Formula & Symmetry & System & Theory & Remark & Result \\
\hline
m-hafnium(IV) oxide & - & substitutional tin impurity at the hafnium site next to a substitutional tantalum impurity at the hafnium site, charge 0, spin 1/2, about C1 symmetry, nucleus: O with 2 Hf at 2.02 to 2.10 Å and 1 Sn at 2.08 Å, 2.08 Å from the atom with the most spin & r²SCAN on HSE06 geometries & this charge is never the stable one & ¹⁷O quadrupole coupling constant -2.89 MHz; Voronoi spin population of the atom 0.059 electrons \\
α-Al2O3 & R-3c & Mg on Al's site next to Mg on Al's site, charge -1, spin 1/2, about C1 symmetry, nucleus: O with 4 Al at 1.87 to 2.02 Å, 2.51 Å from the atom with the most spin & PBEsol on HSE06 geometries & the sign means little, as η is near 1 & ¹⁷O quadrupole coupling constant -0.93 MHz \\